First-principles data

A sheet of Ge2SbScSe5 (+1% biaxial strain in its plane) was studied in hybrid DFT (HSE06), where its theoretical band gap equals 0.9 eV.